DFT results

| Crystal | Space group | Case | Functional | Remark | Result | experiment |
|---|---|---|---|---|---|---|
| trigonal BaAlSiH | P3m1 | under biaxial strain of +0.5% in the (0001) plane | LDA (VWN) | - | calculated band gap E$_{g}$ 0.61 eV | - |
| trigonal ordered MoSe$_{0.5}$Te$_{1.5}$ | P3m1 | under biaxial strain of -1.2% in the (0001) plane | HSE06@PBE | - | calculated band gap E$_{g}$ 1.05 eV | - |
| trigonal PbSi$_{2}$C$_{2}$Sn | P3m1 | - | SevenNet-l3i5 (machine-learned potential) | - | volume 17.9 Å3/atom | - |
| rock-salt CdS | Fm$\bar{3}$m | - | WC | doubtful: the gap is so narrow that the bands may be crossed or inverted | calculated smallest valence-to-conduction band gap at the same k-point 1.825 eV | CdS (greenockite, P63mc): band gap = 2.4 eV |
| orthorhombic TiTaNb$_{5}$Ru$_{7}$ | Amm2 | [100] axis strained uniaxially by -2% | PET-MAD-S 1.6 (machine-learned potential) | - | volume 15.6 Å3/atom | - |
| tetragonal SrPbTi$_{2}$O$_{6}$ | P4/mmm | under biaxial strain of +1.5% in the (001) plane | PBE | - | strain energy E$_{s}$ 5.237 meV per atom; mean in-plane normal stress in the tension-positive convention 4.582 GPa | - |
| monoclinic ordered SnS$_{0.5}$Se$_{0.25}$Te$_{0.25}$ | C2/m | under biaxial strain of +0.5% in the (100) plane | r2SCAN | - | volume 27.2 Å3/atom | - |
| tetragonal RuCoB$_{2}$ | I$\bar{4}$m2 | - | PBEsol | - | volume 8.6 Å3/atom | - |
| trigonal TiMoN$_{2}$ | P$\bar{3}$m1 | under 15 GPa pressure | PBEsol | - | cell length a 2.789 Å; c-axis length 5.475 Å; crystal density 7.735 g cm⁻³; nearest-neighbor distance averaged over all atoms 2.099 Å; shortest N–neighbor distance in the first coordination shell 2.084 Å; d$_{max}$ from N to its first coordination shell 2.144 Å | - |
| tetragonal CaMgV$_{2}$P$_{4}$ | P4/mmm | - | PBE | - | magnetic moment 0.24 Bohr magnetons per atom | - |
| rhombohedral CoNi$_{3}$Si$_{4}$ | R3 | [0001] axis strained uniaxially by +1% | LDA | - | DOS near E$_{F}$ (about ±0.2 eV) 0.272 states/eV per atom; strain energy E$_{s}$ 0.808 meV per atom; axial stress under uniaxial loading (tensile positive) 2.306 GPa | - |
| orthorhombic ordered Hf$_{0.5}$Ti$_{0.5}$O$_{2}$ | Cmmm | - | PBE | - | energy relative to the P$\bar{4}$m2 phase -84.40 meV per atom | - |